DFT results

Calculations on the hexagonal PtSrSb (11-20) surface [P-6m2] (thickness t = 9.0 Å) with rev-vdW-DF2 yield a workfunction of 3.93 eV.

Calculations on a neutral Pd vacancy defect in orthorhombic Pd2PtSc5 [Fmmm] (32-atom supercell) with DFT-PBEsol (remark: doubtful: it relaxed to a cell whose proportions differ from the given one's by over 8%) yield a near-Fermi-level density of states (DOS, window half-width ≈ 0.4 eV) of 1.194 states/eV per atom.

Calculations on SbAsTe3 [C2/m] with r²SCAN+D3(BJ) yield a formation enthalpy of -0.05 eV atom⁻¹.

With DFT-r2SCAN, we obtain for trigonal TlMgO6I [P312] (remark: doubtful) a formation enthalpy of -1.17 eV atom⁻¹.

Calculations on monoclinic Al3Cu7 [C2/m] with DFT-r2SCAN (remark: doubtful: it includes the strain energy of another functional's geometry) yield a formation enthalpy of -0.20 eV atom⁻¹.

Calculations on triclinic RuTi3Sc2Li2O12 [P1] with DFT-r2SCAN yield a crystallographic density D_x of 4.375 g/cm^3, a mean nearest-neighbour (NN) spacing of 1.924 angstrom, a unit-cell edge length a of 5.086 angstrom, a b-axis length of 5.353 angstrom, a c lattice constant of 7.535 angstrom and an average bond length from Ti to its 6 closest atoms of 1.976 angstrom.

With TASK, we obtain for a (010)-oriented surface of orthorhombic CdS (cadmium(II) sulfide) [Pmmn] (thickness t = 19.1 Å) an E_vac − E_VBM of 6.20 eV. Experimentally, CdS (P63mc) has an ionisation energy of 7.21 eV.

With r²SCAN+D3(BJ), we obtain for the monoclinic HfY2MgO6 (010) surface [P2_1/c] (thickness t = 5.7 Å) a conduction band minimum below the vacuum level of 2.14 eV.

Calculations on hexagonal NiCo2Ru [P-6m2] with DFT-HSE06 yield a calculated energy gap of 0.00 eV.

With SevenNet-0 (machine-learned potential), we obtain for monoclinic Au2CaBa3O4Cl2 [Pm] a bulk elastic modulus of 53 GPa.

Calculations on a neutral native Rb interstitial in monoclinic AlRb6Sb3 [P2_1/m] (40-site supercell, all Δμ = 0 relative to the elemental phases) with DFT-HSE06 (remark: doubtful: it includes the strain energy of another functional's geometry) yield an E_form of 1.57 eV.

Calculations on the tetragonal CuAg2PS4 (100) surface [I-4] (thickness t = 11.1 Å) with DFT-HSE06 yield a conduction band minimum below the vacuum level of 3.69 eV.